DFT results

1. the reaction SiH2OC(CH3)(CHC(CH3)(O))* → SiHOC(CH3)(CHC(CH3)(O))* + H* on Rh(111): harmonic transition-state theory on r2SCAN+rVV10//rev-vdW-DF2 (remark: the same calculation in rev-vdW-DF2 missed its lab check on barriers; no saddle, as the path falls straight to the products; the slab's lower magnetic state isn't used; a reactant or product has no intact minimum; further bonds break past the saddle) log10 kb (s⁻¹ per site, unit coverages) at 300 °C 6.6
2. the reaction SiF2I2* → SiF2I* + I* on Ru/Si-terminated CsCl-type RuSi(110): harmonic transition-state theory on r2SCAN+rVV10//rev-vdW-DF2 (remark: the same calculation in rev-vdW-DF2 missed its lab check on barriers; it probably has a faster way to split) log10 kb (s⁻¹ per site, unit coverages) at 300 °C -7.5, log10 γ at 300 °C, γ = reaction probability per gas-surface collision -0.1
3. SiH₃SiHSiH₃(a) → SiH₃SiH(a) + SiH₃(a) at the Si-terminated TaSi₂(101̄2) surface: harmonic transition-state theory on optB88-vdW//rev-vdW-DF2 (remark: the same calculation in rev-vdW-DF2 missed its lab check on barriers; the saddle has no imaginary mode on a rigid slab; the saddle is mainly another motion than the bond's breaking; further bonds break past the saddle) log10 kb (s⁻¹ per site, unit coverages) at 300 °C 5.2
4. surface reaction SiCl₂I₂* → SiCl₂I* + I* on the Si-terminated MnP-type RhSi(011) surface (axes b < a < c): harmonic transition-state theory on RPBE//rev-vdW-DF2 log10 kb (s⁻¹ per site, unit coverages) at 300 °C 1.8, log10 γ at 300 °C, γ = reaction probability per gas-surface collision -8.7
5. the reaction TiHF3* → TiF3* + H* on Al-terminated Al3Ti(110): harmonic transition-state theory on r2SCAN+rVV10//rev-vdW-DF2 (remark: the same calculation in rev-vdW-DF2 missed its lab check on barriers; may include the slab's own magnetism) log10 kb (s⁻¹ per site, unit coverages) at 300 °C 9.1
6. Rh(C₂H₅)F₅ + H → RhF₅ + C₂H₆ reaction with all species adsorbed on Al/Rh-terminated RhAl(110): harmonic transition-state theory on rev-vdW-DF2 (remark: this method missed its lab check on barriers; the program warned about an electronic state; only an estimate, as no saddle converged; a reactant or product has no intact minimum) log10 kb (s⁻¹ per site, unit coverages) at 300 °C -14.5
7. SiBr₂Cl₂(ads) → SiBrCl₂(ads) + Br(ads) on Si-terminated tetragonal MoSi₂(112): harmonic transition-state theory on RPBE//rev-vdW-DF2 log10 kb (s⁻¹ per site, unit coverages) at 300 °C -6.4, log10 γ at 300 °C, γ = reaction probability per gas-surface collision -12.7
8. reaction hfac* → CF3C(O)CC(CF3)O* + H* on Al-terminated θ-CuAl2(001), hfac: hexafluoroacetylacetonate: harmonic transition-state theory on rev-vdW-DF2 (remark: this method missed its lab check on barriers; the saddle has no imaginary mode on a rigid slab; the surface itself rearranges; a much lower path may exist) log10 kb (s⁻¹ per site, unit coverages) at 300 °C 2.2
9. decomposition of the HCl adsorbate to Cl and H adatoms on tungsten (110): harmonic transition-state theory on optB88-vdW//rev-vdW-DF2 (remark: the same calculation in rev-vdW-DF2 missed its lab check on barriers; the saddle is mainly another motion than the bond's breaking) log10 kb (s⁻¹ per site, unit coverages) at 300 °C -5.7, log10 γ at 300 °C, γ = reaction probability per gas-surface collision 0.0
10. SiBrI₂(ads) → SiI₂(ads) + Br(ads) on Si-terminated tetragonal WSi₂(112): harmonic transition-state theory on r2SCAN+rVV10//rev-vdW-DF2 (remark: the same calculation in rev-vdW-DF2 missed its lab check on barriers; a pose with a barely broken bond is lower; the saddle has no imaginary mode on a rigid slab) log10 kb (s⁻¹ per site, unit coverages) at 300 °C 6.0
11. *Ir(CH₂CHCH₂)(CO)₃ + *O → *Ir(CH₂CHCH)(CO)₃ + *OH on Ir(111): harmonic transition-state theory on r2SCAN+rVV10//rev-vdW-DF2 (remark: the same calculation in rev-vdW-DF2 missed its lab check on barriers) log10 kb (s⁻¹ per site, unit coverages) at 300 °C 2.7
12. C₂H₆* ⟶ C₂H₅* + H* at the Al-terminated (110) facet of γ-phase TiAl: harmonic transition-state theory on optB88-vdW//rev-vdW-DF2 (remark: the same calculation in rev-vdW-DF2 missed its lab check on barriers; a lower minimum than the products' lies just after the saddle) log10 kb (s⁻¹ per site, unit coverages) at 300 °C 1.3
13. elementary step *SiCH₂CHCH₂ → *CH₂CHCH₂ + *Si on the Ni/Si-terminated (111) facet of NiSi: harmonic transition-state theory on rev-vdW-DF2 (remark: this method missed its lab check on barriers) log10 kb (s⁻¹ per site, unit coverages) at 300 °C 4.3
14. surface reaction Mo(HF)(NH)F₅(ads) → Mo(NH)F₅(ads) + HF(ads) on Mo/N-terminated β-Mo₂N(001): harmonic transition-state theory on rev-vdW-DF2 (remark: this method missed its lab check on barriers; only an estimate, as no saddle converged) log10 kb (s⁻¹ per site, unit coverages) at 300 °C 9.4
15. CH₃CH(CH₃)C(CH₃)CH₃* dissociation to CH₃C(CH₃)C(CH₃)CH₃* + H* at the (101̄1) surface of ruthenium: harmonic transition-state theory on optB88-vdW//rev-vdW-DF2 (remark: the same calculation in rev-vdW-DF2 missed its lab check on barriers) log10 kb (s⁻¹ per site, unit coverages) at 300 °C 7.0
16. decomposition of surface-bound CN to atomic C and N on the silicon-terminated (111) facet of NiSi₂: harmonic transition-state theory on RPBE//rev-vdW-DF2 (remark: the surface itself rearranges; a lower minimum than the products' lies just after the saddle; a much lower path may exist) log10 kb (s⁻¹ per site, unit coverages) at 300 °C 4.3